HSE06 run on aluminium nitride, W_Al defect, charge 0, spin 3/2, about Cs symmetry, nucleus: Al with 4 N at 1.88 to 1.90 Å, 3.2 Å from the atom with the most spin (remark: the ground state is unsure; the isotropic part lacks core polarization) finished: smallest-magnitude principal component of A(²⁷Al) = 6.04 MHz, intermediate-magnitude principal component of A(²⁷Al) = 6.83 MHz, largest-magnitude principal component of A(²⁷Al) = 7.78 MHz
rev-vdW-DF2 run on bare Al(111), ordered monolayer of the phosphonic acid C10H6F17O3P (R-PO(OH)2 → RPO3* + H2, R = 1H,1H,2H,2H-perfluorodecyl) (remark: this kind of calculation missed its lab check) finished: most stable coverage by energy per molecule (among 2.42, 2.9 and 3.63) = 2.90 molecules/nm²
HSE06+D3(BJ) run on an O dangling bond (backed by two Hf) with Cl in place of the O near the interface of amorphous HfO2 on monolayer MoS2, 1.2 Å into the amorphous HfO2 from interface 1 (remark: one site in one model; not checked against measurements) finished: passivation reaction energy (negative if exothermic) exchanging atoms with Cl2 molecules and O2 molecules (Fermi level at mid-gap of monolayer MoS2) = -0.54 eV
DD-PBE0 on HSE06 geometries run on α-quartz silicon dioxide, Re_Si defect, charge 0, spin 1/2, about C2 symmetry, nucleus: Si with 4 O at 1.60 to 1.63 Å, 3.13 Å from the atom with the most spin, mean of 2 alike finished: net spin within the atom's Voronoi cell = 0.004 electrons
PBEsol run on diffusion of the Al self-interstitial along the coincidence interface of NiAl(110) with O-terminated α-quartz SiO2(0001), matched at 15:8 surface cells, rotated by 30°, SiO2 strained by 2.9% and 0.8% (remark: the same calculation in r2SCAN missed its lab check; an idealized interface; the defect's lowest form includes an antisite, and might come apart) finished: minimum migration barrier over directions, relative to the bulk value = 1.16 eV, migration barrier in the easiest direction minus the bulk's, plus the segregation energy = -4.92 eV
PBEsol on HSE06 geometries run on gallium(III) nitride, Mo_Ga defect, charge +2, spin 1/2, about Cs symmetry, nucleus: Ga with 4 N at 1.92 to 2.01 Å, 3.26 Å from the atom with the most spin, mean of 2 alike (remark: the isotropic part lacks core polarization) finished: isotropic hf interaction constant a of ⁶⁹Ga = 89.8 MHz, axial hyperfine coupling constant b of ⁶⁹Ga (with A∥ = a + 2b) = 5.60 MHz
r2SCAN run on amorphous In-Ga-Zn oxide (In:Ga:Zn = 2:1:3), Ga atom (bonded to 5 O; 3.68 Å from the defect) at an O vacancy holding two H (charge 0; as two H on metals; the missing O was bonded to 3 In and 1 Zn; nearest metals In at 2.0 Å, In at 2.1 Å, Zn at 2.5 Å, In at 2.6 Å and Zn at 3.2 Å) (remark: not checked against measurements; a learned potential made the glass; with the core hole its sign may differ) finished: ΔE_B(Ga 1s, initial state) with respect to the pristine-film Ga average = 0.00 eV, initial-state ΔBE(Ga 1s) vs. the same atom without the defect = 0.11 eV
LC-ωPBE-D3(BJ)/SMD//B3LYP-D4 run on reaction of the silicon oxynitride model cluster Si(OH)3-OSi(NH2)3 with HF and H3O⁺ in water to break the Si–O bond, 3 further explicit waters, etchant at 1 mol/L, its parts already together, associative path (remark: this method missed its lab check) finished: ΔG of the reactant complex vs. separated reactants (25 °C) = -37.8 kJ/mol, ΔG_TS1 relative to the sum of the isolated reactants (Si–F bond making, T = 25 °C) = -3.4 kJ/mol, free energy ΔG of the reaction intermediate referenced to infinitely separated reactants (adduct, 25 °C) = -36.8 kJ/mol, ΔG(separated reactants → TS2) for Si–O bond cleavage with transfer of hydrogen at 25 °C = -8.8 kJ/mol, G(product complex) − G(separated reactants) at 25 °C = -40.3 kJ/mol